Task: estimate the hybrid DFT (HSE06) result for K3AuSn4 (space group Pmmn) (pressure: 1 GPa).
Answer: a-axis length 6.954 Å, b 12.30 Å, unit-cell edge length c 6.548 Å, crystal density 4.677 g/cm3, mean nearest-neighbour distance 3.020 Å and d_min(Sn–first shell) 2.785 Å

Task: estimate the DFT (r2SCAN) result for ZrCo6P4 (space group P-6m2).
Answer: a-axis length 6.441 Å, unit-cell edge length c 3.448 Å, crystal density 7.623 g/cm3, mean nearest-neighbour distance 2.241 Å, d_min(P–first shell) 2.166 Å and d_max from P to its first coordination shell 2.317 Å

Q: What does DFT-PBEsol give for Fe5Si (space group P-62m) (+0.5% isotropic strain within the (0001) plane)?
A: The a-axis length is 4.244 Å, the unit-cell edge length c is 3.953 Å, the crystal density is 8.275 g/cm3, the mean nearest-neighbour distance is 2.428 Å, the d_min(Si–first shell) is 2.426 Å and the d_max from Si to its first coordination shell is 2.451 Å.

Task: estimate the DFT (r2SCAN) result for Ga3Al3N5P (space group Pmm2) (uniaxial strain ε = -0.5% along [010]).
Answer: a-axis length 3.268 Å, b 3.258 Å, unit-cell edge length c 13.69 Å, crystal density 4.455 g/cm3, mean nearest-neighbour distance 1.962 Å and d_min(Ga–first shell) 1.964 Å